DFT results

formula; space group; system; method; remark; defect formation energy [eV]
cesium nickel bromide (CsNiBr₃); #194; neutral point defect Hᵢ, pure-element reservoirs, 30-atom supercell; LDA; doubtful: it includes the strain energy of another functional's geometry; 0.11